First-principles data

tetragonal CuHg₂GaTe₄ (I4̄2m), temperature: 300 / Boltzmann equation in PET-MAD, on a structure that the potential relaxed and DFT didn't / share of the lattice thermal conductivity that is tunnelling between modes at 300 K by the Boltzmann equation in a learned potential 5.03 % / share of the heat-carrying phonons' scattering that is by four-phonon collisions at 300 K by the Boltzmann equation in a learned potential 27.1 % / free path beyond which half of the heat is carried at 300 K by the Boltzmann equation in a learned potential 30.1 nm / lattice thermal conductivity along a at 300 K by the Boltzmann equation in a learned potential 1.73 W/(m K) / lattice thermal conductivity along b at 300 K by the Boltzmann equation in a learned potential 1.73 W/(m K) / lattice thermal conductivity along c at 300 K by the Boltzmann equation in a learned potential 1.12 W/(m K)
pyrochlore thallium metaniobate / HSE06 / volume 15.1 Å³/atom
ThTe5 (Cmcm) / r2SCAN+D4 / density 6.16 g/cm³ / states at Fermi level 0.026 per eV per atom
monoclinic Al₃Te₅ (P2₁/c) / r2SCAN / density 4.28 g/cm³ / cohesive energy 3.21 eV/atom
tetragonal BaPt₅Si (P4/mmm), (211) surface plane / PBEsol / surface energy 0.77 J/m2
rhombohedral In₄C₆Te₅ (R3m) / r2SCAN+rVV10 / density 5.23 g/cm³ / energy above competing phases 22 meV/atom / cohesive energy 4.86 eV/atom
rhombohedral Cu₆AlTa₇O₂₂ (R3̄) / r2SCAN+U / magnetic moment 0.00 μB/atom
Mg4Pt2H (I-42m) / PBEsol / volume 16.0 Å³/atom
monoclinic CdSn₂TeO₈ (C2/m) / r2SCAN / calculated band gap 1.59 eV
monoclinic AgMnGe₂O₆ (C2/c), temperature: 300 / Boltzmann equation in PET-OMat, on a structure that the potential relaxed and DFT didn't / share of the lattice thermal conductivity that is tunnelling between modes at 300 K by the Boltzmann equation in a learned potential 22.71 % / share of the heat-carrying phonons' scattering that is by four-phonon collisions at 300 K by the Boltzmann equation in a learned potential 13.4 % / free path beyond which half of the heat is carried at 300 K by the Boltzmann equation in a learned potential 9.4 nm / lattice thermal conductivity along a at 300 K by the Boltzmann equation in a learned potential 1.82 W/(m K) / lattice thermal conductivity along b at 300 K by the Boltzmann equation in a learned potential 2.00 W/(m K) / lattice thermal conductivity along c at 300 K by the Boltzmann equation in a learned potential 2.36 W/(m K)
orthorhombic MgTiB₄ (Pmmm), (011) surface plane / r2SCAN / work function 3.58 eV
hexagonal ZrBeC (P6₃/mmc) / r2SCAN / formation energy -0.64 eV/atom